DFT results

Hf5ZrC6 (space group P-3m1, no. 164), neutral H interstitial (H_i), supercell size: 36 atoms, reference: pure elements by HSE06 (remark: doubtful: it includes the strain energy of another functional's geometry) => defect formation energy 0.55 eV